{"compound": "LaTiAl2O6", "space_group": "P-3m1", "method": "DFT (LDA)", "density of states within about 0.2 eV of the Fermi level [states/eV per atom]": 0.433, "spin polarisation near the Fermi level [%]": 89.32, "largest spin moment on one atom [μB]": 0.768}
{"compound": "cubic perovskite BaFeO3", "system": "uniaxial strain ∥ [001]: +2.4%, transverse dimensions constant", "method": "DFT (r2SCAN)", "density of states within about 0.2 eV of the Fermi level [states/eV per atom]": 0.137, "spin polarisation near the Fermi level [%]": 70.46, "largest spin moment on one atom [μB]": 3.479, "energy relative to the unstrained cell [meV/atom]": 4.431, "uniaxial stress, positive in tension [GPa]": 5.233}
{"compound": "Hf4MnRh3", "space_group": "P4/mmm", "system": "+1.6% [110] uniaxial strain", "method": "r2SCAN-L", "density of states within about 0.2 eV of the Fermi level [states/eV per atom]": 0.589}
{"compound": "FeAlSn", "space_group": "I4mm", "system": "+2.25% biaxial strain parallel to (001)", "method": "LAK", "density of states within about 0.2 eV of the Fermi level [states/eV per atom]": 0.529, "mean Fermi velocity [10⁵ m/s]": 6.151, "spin polarisation near the Fermi level [%]": -23.81, "largest spin moment on one atom [μB]": 2.728}
{"compound": "MgIrSn2", "space_group": "Cmcm", "system": "uniaxial strain ∥ [001]: +3%, transverse dimensions constant", "method": "DFT (PBEsol)", "density of states within about 0.2 eV of the Fermi level [states/eV per atom]": 0.299, "energy relative to the unstrained cell [meV/atom]": 9.378, "uniaxial stress, positive in tension [GPa]": 4.927}
{"compound": "Ta2Pd", "space_group": "I4/mcm", "method": "rSCAN", "density of states within about 0.2 eV of the Fermi level [states/eV per atom]": 0.880}
{"compound": "Hf2InN", "space_group": "R3m", "method": "AM05", "density of states within about 0.2 eV of the Fermi level [states/eV per atom]": 0.371, "mean Fermi velocity [10⁵ m/s]": 4.685}
{"compound": "BaPbTa2O6", "space_group": "P4/mmm", "method": "WC", "density of states within about 0.2 eV of the Fermi level [states/eV per atom]": 0.342}
{"compound": "Cu4Al", "space_group": "R-3m", "system": "[0001], [11-20] shear strain component = +5.4%", "method": "LAK", "density of states within about 0.2 eV of the Fermi level [states/eV per atom]": 0.303}
{"compound": "Hg3PdGa2Al3", "space_group": "P-62m", "method": "r2SCAN-L", "remark": "doubtful", "density of states within about 0.2 eV of the Fermi level [states/eV per atom]": 0.392}
{"compound": "Fe3Pd3Mn2", "space_group": "Pmmm", "system": "+0.8% biaxial strain parallel to (001)", "method": "DFT (r2SCAN)", "remark": "not the ground state", "density of states within about 0.2 eV of the Fermi level [states/eV per atom]": 0.572, "spin polarisation near the Fermi level [%]": -56.06, "largest spin moment on one atom [μB]": 3.977, "energy relative to the unstrained cell [meV/atom]": 1.090, "mean in-plane stress, positive in tension [GPa]": 1.598}
{"compound": "Ba2HgBi2", "space_group": "Ibam", "method": "DFT (r2SCAN)", "density of states within about 0.2 eV of the Fermi level [states/eV per atom]": 0.114}